Compound; Space group; Case; Theory; Remark; Result
HfZrSnS6; R3; -; r2SCAN+D3(BJ)+SOC; -; atomic volume 22.9 Å^3/atom
CeTiGe; P4/nmm; (100) surface, 10.0 Å slab; LDA; doubtful: it includes the strain energy of another functional's geometry; γ_surf 1.70 J/m2